Computed values

With r2SCAN, we obtain for one impact of a neutral 25 eV Ar atom on initially bare TiN(100), after 2.8 exchanges per nm² of N for 3 Cl (incident along the normal, aimed at a point 0.1 Å from the highest Ti atom, on a line that passes 0.10 Å from Ti at the top and 0.09 Å from N 1.9 Å below the top, slab at 0 K, at the moment of the greatest force on the projectile) (remark: not checked against measurements; one trajectory, not a mean) a potential energy (relative to the slab at rest and the projectile far away) of 16.00 eV.

With rev-vdW-DF2, we obtain for the dissociation of adsorbed SiH4 into adsorbed SiH3 and adsorbed H on the Si-terminated (011) surface of PtSi (b < a < c setting) precovered with 17.7 Pt per nm² (surface cell area 1.58 nm²) (remark: this method missed its lab check on clean surfaces' barriers; a bond is so stretched that an adsorbate may be little more than its pieces; the saddle has no imaginary mode on a rigid slab) a reverse activation barrier from the separately adsorbed products of 1.94 eV.

Calculations on a nearest-neighbor Sc_Zr–Mg_Zr pair in monoclinic ZrO2 (P2_1/c, #14) (global-minimum configuration found for each charge state) with HSE06 (remark: the pair may not be bound; its two charges lie on unlike sites or axes; not checked against measurements) yield a transition level above valence band (-1/-3) of 1.67 eV, a pressure coefficient of the transition level's height above the valence band (-1/-3) of 9 meV/GPa and a pressure coefficient of the transition level's depth below the conduction band (-1/-3) of -13 meV/GPa.

Calculations on the band of the Si-O stretch of OH bonded to Si (mixed with the bend of OH bonded to Si; motion of the slab's own bonds; 5 modes per cell) at the reacting site before the step O-SiMe3* + AlMe3 → O-AlMe2* + SiMe4 (earlier: SiMe3(NMe2) binds at O-H and loses NMe2 as HNMe2) on low-cristobalite SiO2(101) (single-silanol coverage: 4.9 nm⁻²) (cell area 1.6 nm²) with rev-vdW-DF2 (remark: not checked against measurements) yield an infrared intensity (per cell, field normal to the surface) of 360 km/mol.

Calculations on Bi on Be's site in wurtzite BeO (P63mc) (with the pure elements as reservoirs) with HSE06 (remark: an unsure finite-size correction; not checked against measurements) yield a formation energy with Fermi level at valence band top (charge -5) of 53.13 eV.

Calculations on Mg diffusion by exchange with a vacancy in Os (P6_3/mmc, #194) (substitutional on the Os site, paired with V_Os) with r2SCAN (remark: this method missed its lab check on differences between solutes) yield an activation energy of diffusion with equilibrium vacancies of 6.10 eV and an activation energy of diffusion at a fixed vacancy concentration of 2.82 eV.

Calculations on polar orthorhombic HfO2 doped with 6.25% La (cation-site basis) with both compensating (1.56%) and uncompensated (1.56%) vacancies on the O sites (zero stress, one Hf30La2O62 SQS supercell, coherent switching path through the t-phase) with r2SCAN+rVV10 (remark: the tetragonal structure is distorted) yield a volume per cation site (at the transition state) of 33.99 Å³ and a calculated band gap (at the transition state) of 1.1 eV.

Calculations on an F atom (in C4F5; bonded to C; F-C 1.36 Å; one of 3 alike) of reacted hexafluorobutadiene (split into F (on Hf) and C4F5 (on O)) on HfO2(-111) (monoclinic, hydroxylated, 2.3 terminal OH + 2.3 bridging OH + 2.3 H2O per nm²) (surface coverage 0.76 nm⁻²) with r2SCAN ΔSCF on r2SCAN+rVV10 geometries (remark: its lab check passed, but had no case like this; other products may be lower) yield a core-level F 1s binding energy (from the vacuum level of the adsorbate-free surface, calibrated to one measured line) of 691.70 eV.

With r2SCAN ΔSCF, we obtain for a Ga atom (neighbours O at 1.82, 1.88 and 1.94 Å; H at 1.55 Å; nearest metal In at 2.75 Å; 1.55 Å from the defect) at interstitial H (charge -1; as H on metal; nearest metals Ga at 1.6 Å, In at 2.3 Å, In at 3.0 Å, Ga at 3.4 Å and In at 3.5 Å) in non-crystalline In-Ga oxide of metal composition In:Ga = 3:1 (remark: not checked against measurements; a learned potential made the glass; usually not the lowest form at this charge; includes a lasting rearrangement of the glass; without the cell's charged background, about 0.2 eV higher per unit of positive charge) a core-level Ga 2p binding-energy shift (relative to its element's mean in the defect-free film) of -0.21 eV.

Calculations on an ordered monolayer of the silanetriol C18H40O3Si (O-H* + R-Si(OH)3 → O-Si(OH)2R* + H2O, R = octadecyl) on hydroxylated rutile SnO2(110), with 4.7 terminal OH and 4.7 bridging OH per nm² with rev-vdW-DF2 (remark: this kind of calculation missed its lab check; sensitive to the slab's thickness; the silanes aren't cross-linked) yield a packing density with the lowest energy per molecule (out of 3.11 and 4.66) of 3.11 molecules/nm².

With rev-vdW-DF2//r2SCAN+rVV10, we obtain for the reaction H2S(g) → SH* + H* (dissociative adsorption) at facing atoms of two dimer rows (bare Si and bare Si) on clean Si(001)-2x1 (2.36 nm² surface cell) (remark: r2SCAN+rVV10 missed its lab check on barriers; a state with two lone dangling bonds may have a lower, spin-polarized form) an activation barrier (from the adsorbed state) of 0.18 eV, a transition-state energy (relative to the separated reactants) of -0.75 eV and a reverse barrier of 1.28 eV.

Calculations on an O atom (bonded to 2 Ga and 2 Zn; to 2 Ga and 1 Zn without the defect; 3.11 Å from the defect) at interstitial H (charge -1; as a hydroxyl; nearest metals Zn at 2.2 Å, Zn at 2.4 Å, Ga at 2.5 Å, Ga at 3.0 Å and Ga at 3.0 Å) in non-crystalline Ga-Zn oxide of metal composition Ga:Zn = 1:1 with LAK on r2SCAN geometries (remark: such values missed their lab check; a learned potential made the glass; metals trap two of the electrons; includes a lasting rearrangement of the glass) yield a quadrupole coupling C_Q of ¹⁷O of -2.98 MHz.

With r2SCAN, we obtain for an O atom (bonded to 3 In and 1 Ga; to 2 In and 1 Ga without the defect; 3.46 Å from the defect) at an O vacancy (charge +2; the missing O was bonded to 4 In; nearest metals In at 2.3 Å, In at 2.4 Å, In at 2.5 Å, In at 2.8 Å and In at 3.0 Å) in non-crystalline In-Ga oxide of metal composition In:Ga = 2:1 (remark: such values missed their lab check; a learned potential made the glass; the sign means little, as η is near 1) a quadrupole coupling C_Q of ¹⁷O of 3.06 MHz and a field-gradient asymmetry η of 0.99.

Calculations on ethyl alcohol adsorbed on bare GaSb(110) (molecular adsorption, coverage 0.63 nm⁻²) with r2SCAN+rVV10 yield a deformation energy of the surface of 0.11 eV, a deformation energy of the adsorbate of 0.03 eV, an interaction energy of the deformed adsorbate and surface of -1.12 eV and a nonlocal dispersion term of the adsorption energy of -0.21 eV.

With r2SCAN+rVV10, we obtain for Ga- and V-codoped o-ZrO2 (Pca2₁), Ga at 3.12% and V at 3.12% of the cation sublattice (cell and ions relaxed to zero stress, single Zr30GaVO64 SQS cell) an effective coordination number of O of 3.2 and a mean bond length of O of 2.117 Å.

With PBEsol ΔSCF on r2SCAN+rVV10 geometries, we obtain for a C atom (bonded to H, 2 C and Pt) of intact adsorbed Pt(MeCp)Me3 on clean Ge(100)-p(2×2) surface with asymmetric dimers (surface coverage 0.78 nm⁻²) (remark: not checked against measurements; partly dissociated, with a bond stretched by over 18%; at best metastable, as a reacted form is lower; less sure, as electrons probably drifted into a level that the hole pulls down) a core-level C 1s binding-energy shift (relative to C bonded to H, 2 C and Pt in gaseous Pt(MeCp)Me3, 1.42, 1.43 and 2.33 Å from its heavy neighbours) of -0.98 eV.

Calculations on an O atom (bonded to 2 In, 1 Ga and 1 Zn; 2.97 Å from the defect) at interstitial H (charge -1; as a hydroxyl; nearest metals Zn at 2.5 Å, In at 2.6 Å, In at 2.7 Å, In at 2.7 Å and In at 2.7 Å) in InGaZnO4 quenched into the amorphous state at 3 K ps⁻¹ with r2SCAN (remark: such values missed their lab check; a learned potential made the glass; metals trap two of the electrons, and in HSE06 such forms are almost never as stable as charge +1; includes a lasting rearrangement of the glass) yield a quadrupole coupling C_Q of ¹⁷O of -2.58 MHz and a field-gradient asymmetry η of 0.62.

Calculations on a suspended 1.22 nm diameter [0001]-oriented nanowire of Cu2Al3 (P-3m1, #164) (periodic Al24Cu16 cell of 40 atoms, current parallel to the wire, at 300 K) with r2SCAN (remark: not checked against measurements) yield a ballistic conductance of 6.69 G₀, a ballistic conductance per cross-sectional area of 0.446 ×10¹⁵ S/m², a ratio to the bulk's ballistic conductance per area of 0.839 and a ratio to the bulk's conductivity (at the same constant relaxation time) of 0.335.

Calculations on an O atom (bonded to 3 Ga; 2.61 Å from the defect) at an O vacancy with one H 2.8 Å away (charge -1; as H on metal; the missing O was bonded to 3 Ga; the metals nearest to the vacant site are Ga at 1.5 Å, Ga at 1.7 Å, Ga at 2.2 Å, Ga at 3.2 Å and Ga at 3.3 Å) in non-crystalline In-Ga oxide of metal composition In:Ga = 1:5 with r2SCAN (remark: such values missed their lab check; a learned potential made the glass; metals trap two of the electrons, and in HSE06 such forms are almost never as stable as charge +1) yield a quadrupole coupling C_Q of ¹⁷O of 6.30 MHz and a field-gradient asymmetry η of 0.21.

With DD-r2SCAN + one-dimensional multiphonon theory with HSE06 coupling, we obtain for a nearest-neighbor H_i–Sn_Ga pair in hexagonal GaN (total magnetization (μB): 1 for q = +1, 0 for q = 0, metastable minimum for q = +1) (remark: one charge is never the lowest (negative U); from an extrapolated curve; other routes probably dominate; such values missed their lab check badly, and real capture can be far faster) a direct multiphonon capture cross-section at 300 K (electron capture at charge +1) of 6.8e-16 cm².

Calculations on a Ru atom (bonded to 5 O, and to 2 Ru of the surface) of intact adsorbed Ru(acac)3 on bare Ru(0001) (coverage 0.63 per nm²) with r2SCAN ΔSCF on r2SCAN+rVV10 geometries (remark: not checked against measurements; partly dissociated, with a bond stretched by over 18%; less sure for a transition metal in a compound) yield a core-level Ru 3d5/2 binding-energy shift (relative to Ru bonded to 10 C in gaseous RuCp2, after adding the adsorbate-free surface's work function) of -0.10 eV, an initial-state part of the Ru 3d5/2 shift (relative to Ru bonded to 10 C in gaseous RuCp2, after adding the adsorbate-free surface's work function) of 2.90 eV and a final-state (screening) part of the Ru 3d5/2 shift (relative to Ru bonded to 10 C in gaseous RuCp2, after adding the adsorbate-free surface's work function) of -3.00 eV.

Calculations on a shorted capacitor of polar (Pca21) Hf0.5Zr0.5O2 (001) between RuAl(110) electrodes (8 cation planes thick, ordered alloy, CsCl-type RuAl strained to fit the film, abrupt single-domain model, polarization counted from cubic fluorite, with 1/2 O removed for each outermost cation at its top interface, polarized away from the top interface, at the interface that the polarization points toward) with r2SCAN+rVV10 (remark: not checked against measurements; the film reconstructed here) yield a distance from the film's outermost cations to the electrode's first plane of 2.44 Å, a buckling of the electrode's first plane of 0.47 Å, a Bader charge of the nearer half of the electrode of 0.44 e/nm², a mean Bader charge of the film's outermost O of -1.38 e and a greatest height of the film's O beyond its outermost cations of 0.93 Å.

Calculations on thermal ALD of NiSi on Ni/Si-terminated NiSi(010) (axes b < a < c) from NiCp2, then SiH4 (doses: 10 Pa for 2 s then 100 Pa for 10 s, with 5 s purges) with a mean-field microkinetic model on r2SCAN+rVV10//rev-vdW-DF2 (worse than guessing on published processes) (remark: this model missed its lab check; growth from the precursor alone may be false; the model has no sink for the precursor's carbon, so any that stays limits growth; no growth of NiSi, with solid SiC favoured; that may be false, as this functional puts deposition too far uphill) yield a net Ni growth per cycle (200 °C) of 0.00 atoms/nm², a net Si growth per cycle (200 °C) of 0.00 atoms/nm², a net Ni growth per cycle (300 °C) of 0.00 atoms/nm², a net Si growth per cycle (300 °C) of 0.00 atoms/nm², a net Ni growth per cycle (400 °C) of 0.00 atoms/nm² and a net Si growth per cycle (400 °C) of 0.00 atoms/nm².

With PBEsol, we obtain for the germanium impurity atom on the (110) facet of Mo (Im-3m, #229) (stepped (5 4 -1) surface without reconstruction, 11.5 Å terraces, step edges parallel to [1-11] and decorated with Ge adatoms 8.1 Å apart) a height above the unrelaxed step edge of -0.21 Å, an offset from the unrelaxed step edge towards the lower terrace of 2.42 Å and a shortest Ge-Mo distance of 2.59 Å.